Calculated properties

## Q³ α-cristobalite SiO₂(101) surface (4.9 SiOH nm⁻²), band of the O-H stretch of OH bonded to B (one mode per cell) at the reacting site before the step B-O-H* + Hf(NMe2)4 → B-O-Hf(NMe2)3* + HNMe2 (earlier: BCl3 binds at O-H and loses Cl as HCl, then H2O replaces the grafted group's Cl with OH, releasing HCl (twice)), cell area 1.6 nm²
rev-vdW-DF2 results
remark: such values missed their lab check in r2SCAN+rVV10
band position (harmonic approximation): 3683 cm^-1